Simulation summary

1. (101) surface of α-cristobalite SiO2 with a single-silanol density of 4.9 nm⁻², C atom (in CHCoO2; bonded to H, 2 O and Co) of the adsorbed product of the step O-Co(C5H5)* + HCOOH → O-Co(O2CH)* + CpH (earlier: CoCp2 binds at O-H and loses Cp as CpH), at a coverage of 0.61/nm²: HSE06 ΔSCF on r²SCAN+rVV10 geometries (remark: not checked against measurements; the product may have lower forms; less sure, as electrons probably drifted into a level that the hole pulls down) C 1s binding energy shift vs. gaseous HCOOH (reference C bonded to H and 2 O) -1.02 eV